Computed values

At the DFT (r2SCAN) level, K on Al's site in YAl3N4 (space group Cm) (an ordered alloy, on the 2a site with 4 N neighbours at a mean 1.95 Å) (remark: this charge state isn't settled) shows a distance from the K atom to its nearest neighbour, N (charge +4) of 2.54 Å, a displacement of the K atom from the lattice site (charge +4) of 1.80 Å, a distance from the K atom to its nearest neighbour, N (charge +3) of 2.47 Å, a displacement of the K atom from the lattice site (charge +3) of 1.77 Å, a distance from the K atom to its nearest neighbour, N (charge -1) of 2.43 Å and a displacement of the K atom from the lattice site (charge -1) of 0.20 Å.